Computed values

We ran r²SCAN+rVV10 on the band of the O-H stretch of OH bonded to Si (2 modes per cell) at the reacting site before the step Hf-O-H* + ZrCl4 → Hf-O-ZrCl3* + HCl (earlier: HfCl4 binds at O-H and loses Cl as HCl, then H2O replaces the grafted group's Cl with OH, releasing HCl (three times)) on Q³ α-cristobalite SiO$_{2}$(101) surface (4.9 SiOH nm⁻²) (slab model with a cell area of 1.6 nm²) and found that its bond length averaged over the stretching bonds is 0.963 Å and its Cartesian harmonic force constant k coupling the two atoms along their bond is 49.2 eV/Å².